First-principles data

We ran CCSD(T)//ωB97X-D3(BJ) on the gas-phase dissociative ionization e⁻ + ZnMe(OSiH3) → ZnMe⁺ + SiH3O + 2 e⁻ (remark: not checked against measurements) and found that its thermochemical threshold at 0 K is 12.14 eV.
When the WHF4 + F⁻ channel of DEA to gaseous WHF5 is calculated with B2GP-PLYP-D3(BJ)//ωB97X-D3(BJ) (remark: not checked against measurements), the thermochemical threshold at 0 K is 0.97 eV.
We ran r2SCAN-D4//ωB97X-D3(BJ) on the gas-phase dissociative electron attachment e⁻ + Hf(NH2)2(NMe2)2 → Hf(NH2)2(NMe2)⁻ + NMe2 (remark: not checked against measurements) and found that its thermochemical threshold at 0 K is 3.69 eV.
We ran CCSD(T)//ωB97X-D3(BJ) on the polar dissociation of an isolated Mo(CO)2(N2) molecule to Mo(CO)(N2)⁻ and CO⁺ by electron impact (remark: not checked against measurements; some of this molecule's thresholds have a large triples correction; a ground state's spin is unsure) and found that its thermochemical threshold at 0 K is 15.20 eV.